Simulation summary

compound  space group  method  mean atomic volume [Å3/atom]
Sm6BiO12  R-3  r2SCAN+rVV10  14.8